## bare W(110), etch step O3(g) → 3 O (each on 3 W) (O3 breaking its O-O bond), 1.13 nm² cell
RPBE//r2SCAN+rVV10 results
remark: not checked against measurements
reaction energy from the separated reactants to the product: -12.55 eV

## reaction AlH3(N(CH3)3)* → AlH2(N(CH3)3)* + H* on Al-terminated γ-TiAl(110)
optB88-vdW//rev-vdW-DF2 results
remark: this method puts whole depositions too far uphill
ΔE_rxn (species adsorbed separately): -0.24 eV

## bond cleavage in TaBr₄* yielding TaBr₃* + Br* on ε-TaN(101̄1) terminated by N atoms
optB88-vdW//rev-vdW-DF2 results
remark: this method puts whole depositions too far uphill
ΔE_rxn (species adsorbed separately): -0.74 eV

## amorphous SiO2 with 4.1 OH per nm², reaction Mo(CO)6 → Mo(CO)5* + CO at a full inhibitor layer of butyltrihydroxysilane (bound by Si(nBu)(OH)3 + H* → SiC4H11O2* + H2O; 2.8 per nm²), less one molecule per cell,, 1.45 nm² cell
optB88-vdW//r2SCAN+rVV10 results
remark: not checked against measurements; one patch of a glass that a learned potential made; the slab has a lower form
reaction energy with the products still adsorbed, referenced to the separated reactants: 0.10 eV

## Si0.5Ge0.5(100)-(2×1), with one H on each dimer atom, reaction Ge-H* + SiH4 → Ge-SiH3* + H2, 1.22 nm² cell
ωB97M-V//r2SCAN+rVV10 results
remark: not checked against measurements; one random arrangement of the alloy
reaction energy with the products still adsorbed, referenced to the separated reactants: -0.28 eV
ΔE_rxn (separated reactants → separated products): -0.23 eV
by-product desorption energy: 0.05 eV

## reaction ZrI2* → ZrI* + I* on Si-terminated ZrSi2(021) (axes c < a < b)
r2SCAN+rVV10//rev-vdW-DF2 results
remark: this method puts whole depositions too far uphill
ΔE_rxn (species adsorbed separately): -0.02 eV

## the reaction CHCHCO* → CCHCO* + H* on Co(0001)
optB88-vdW//rev-vdW-DF2 results
remark: not checked against measurements
ΔE_rxn (species adsorbed separately): 0.06 eV

## a-Hf₂Si₂O₅N₂, reaction Hf-O + HF → Hf-F + H-O of one molecule with one Hf-O bond, lowest-lying among such bonds considered
r2SCAN+rVV10 results
remark: this method missed its lab check on reaction energies; a learned potential made the glass; the search is unsure in glasses with a metal; the attacked bond doesn't fully break
ΔEr with respect to the isolated gas molecule and the empty glass host (exothermic if < 0): -2.71 eV